Computed values

* Mg3NiO4 in Pm-3m: PBE calculated band gap Eg 1.31 eV
* PbPdO2 in Imma: HSE06 calculated band gap Eg 1.02 eV